DFT results

tetragonal Cu1 Ga3 Pd4 Sr2 [P-4m2] was studied in GGA-PBEsol, where its near-Fermi-level density of states (DOS, window half-width ≈ 0.4 eV) equals 0.477 states/eV per atom.
monoclinic La1 Si4 Zr7 [C2] (middle dopant pair) was studied in mBEEF, where its near-Fermi-level density of states (DOS, window half-width ≈ 0.4 eV) equals 0.660 states/eV per atom.
Within BEEF-vdW, Np2Pd2In [P4/mbm] (remark: not the ground state; doubtful: the cells may be in different spin or electronic states, so their differences needn't come from the stated change) is found to have a near-Fermi-level density of states (DOS, window half-width ≈ 0.4 eV) of 2.313 states/eV per atom and a spin polarisation in the vicinity of the Fermi level of 74.04 %.
tetragonal Ag2 Au2 Sr1 [I4/mmm] was studied in DFT-LDA, where its near-Fermi-level density of states (DOS, window half-width ≈ 0.4 eV) equals 0.342 states/eV per atom.